Computed values

DD-PBE0 on HSE06 geometries run on wurtzite AlN (P63mc), Y on Al's site next to interstitial N, charge 0, spin 1/2, about Cs symmetry finished: net unpaired spin on all aluminum atoms combined = 0.05 electrons, net unpaired spin on all nitrogen atoms combined = 0.90 electrons, net unpaired spin on all yttrium atoms combined = 0.05 electrons
r2SCAN run on Ga at the Σ11 (332)[1-10] symmetric tilt grain boundary in bcc Mo, substituting on the most open Mo site, one solute atom per 0.93 nm² (remark: this method missed its lab check) finished: impurity segregation energy with respect to the substitutional position in bulk Mo (negative = attractive) = -0.15 eV